Simulation summary

Ba₂Ti₇O₁₆ in R3̄; DFT-r2SCAN (remark: has imaginary modes); frequency of the most unstable phonon mode -57 cm⁻¹; high-frequency edge of the phonon DOS 778 cm⁻¹
C2H5CdN3O5S in P-1; r²SCAN and r²SCAN+rVV10; optical permittivity ε_opt 2.49; ionic contribution to the dielectric constant 2.79; refraction index 1.58; birefringence δ 0.125; sub-bandgap reflectance 0.050; clamped-ion polarisability 14.8 Å³ per formula unit
Si₂BAs in I4̄2d; HSE06+SOC; undoped electrical conductivity over relaxation time along the a axis at 300 K 2.6e-05 ×10¹⁸ per Ω m s; undoped electrical conductivity over relaxation time along the a axis at 600 K 0.027 ×10¹⁸ per Ω m s; undoped electrical conductivity over relaxation time along the a axis at 900 K 0.36 ×10¹⁸ per Ω m s; σc/τ (undoped, 300 K) 9.6e-06 ×10¹⁸ per Ω m s; σc/τ (undoped, 600 K) 0.010 ×10¹⁸ per Ω m s; σc/τ (undoped, 900 K) 0.14 ×10¹⁸ per Ω m s
LiErO₂ in P2₁/c, conduction electrons; DFT-HSE06; thermoelectric power at 300 K and a carrier density of 1e+18 cm⁻³ -393 μV/K; thermoelectric power at 300 K and a carrier density of 1e+19 cm⁻³ -204 μV/K; thermoelectric power at 300 K and a carrier density of 1e+20 cm⁻³ -64 μV/K
MgAs₂ in I4₁22; DFT-r2SCAN (remark: signs depend on the cell's orientation); linear electro-optic coefficient r41 -0.43 pm/V
RbNdTe₄ in P4/nbm; r²SCAN+rVV10; lattice vibrational free energy at 50 K 15 meV atom⁻¹; lattice vibrational free energy at 100 K 7 meV atom⁻¹; lattice vibrational free energy at 200 K -26 meV atom⁻¹; lattice vibrational free energy at 298 K -70 meV atom⁻¹; lattice vibrational free energy at 600 K -250 meV atom⁻¹; lattice vibrational free energy at 1000 K -549 meV atom⁻¹
Cs₂NaVF₆ in C2/m; r²SCAN+U (remark: without LO-TO splitting); ω_max(Γ) 552 cm⁻¹
scandium(III) telluride in P2₁/m; r²SCAN+rVV10; Sc RMS displacement per axis at 0 K 0.049 Å; Te RMS displacement per axis at 0 K 0.039 Å
BaSrMgBi₂ in Cmc2₁; HSE06+SOC; 300 K conductivity-to-relaxation-time ratio (undoped) 0.0020 ×10¹⁸ per Ω m s; 600 K conductivity-to-relaxation-time ratio (undoped) 0.12 ×10¹⁸ per Ω m s; 900 K conductivity-to-relaxation-time ratio (undoped) 0.61 ×10¹⁸ per Ω m s
Sb2O2(CO3) in Cm; r²SCAN+rVV10 and r²SCAN (remark: signs depend on the cell's orientation); piezoelectric constant d31 5.9 pC/N; piezoelectric constant d32 -7.2 pC/N; piezoelectric constant d33 52.0 pC/N; piezoelectric constant d35 -32.2 pC/N
Ba₃Sc₂O₅S in P4/mmm, T/K = 600; DFT-r2SCAN; phononic part of the thermal conductivity 1.9 W/m·K; lattice thermal conductivity without isotope scattering 1.9 W/m·K; lattice thermal conductivity including grain-boundary scattering (100 nm grains) 1.7 W/m·K; lattice thermal diffusivity 0.85 mm²/s; CV per unit volume 2.22 MJ/(m³ K); heat-capacity-weighted anharmonic phonon linewidth as a percentage of frequency 6.1
thallium dihydrogen phosphite in Pna2₁, conduction electrons; HSE06+SOC; (S²σ/τ)_max at T = 300 K 4.3 ×10¹⁰ W/(m K² s); (S²σ/τ)_max at T = 600 K 12 ×10¹⁰ W/(m K² s); (S²σ/τ)_max at T = 900 K 19 ×10¹⁰ W/(m K² s)